Computed values

According to rev-vdW-DF2, the band of the Si-Cl stretch of Cl bonded to Si (one mode per cell) at the reacting site after the step SiH2Cl2(g) → SiH2Cl* + Cl* (at two bonded surface atoms (bare Ge and bare Ge)) on otherwise H-covered Si(110) (1.3 nm² cell) (remark: the product may have lower forms) has a harmonic vibrational wavenumber ν̃ of 511 cm^-1.

According to RPBE, the coincidence interface of Si-terminated CoSi2(111) with N-terminated wurtzite AlN(000-1) (matched at 9:13 surface cells, rotated by 13.9°, AlN strained by 0.7% and 0.7%) (remark: not checked against measurements; an idealized interface) has a cleavage work within the CoSi2 film or substrate, leaving its interfacial layer attached of 2.19 J/m2.